HISS run on HgZn4Se2Te3(11-20) slab (R3m, rhombohedral), 6.3 Å film finished: CBM depth below vacuum = 3.46 eV
DFT-r2SCAN run on CaTl2I4(100) slab (C2/m, monoclinic), 13.0 Å film (remark: doubtful: the cells may differ in a second way, such as a distortion that only some of them made, so their differences needn't come from the stated change) finished: CBM depth below vacuum = 2.91 eV
DFT-r2SCAN run on NaBC(11-20) slab (P63/mmc, hexagonal), 7.0 Å film finished: CBM depth below vacuum = 1.74 eV
DFT-HSE06 run on VMoNbS6, neutral S vacancy (next to 2 Mo and 1 V) in a sheet, 27-atom cell finished: CBM depth below vacuum = 5.77 eV